crystal  symmetry  case  method  metastable (1-/2-) double acceptor level above the valence band [eV]  metastable (1-/2-) double acceptor level below the conduction band [eV]
HfZrO4  Pc  Al on Zr's site next to Al on Zr's site, an ordered alloy  HSE06  1.33  4.26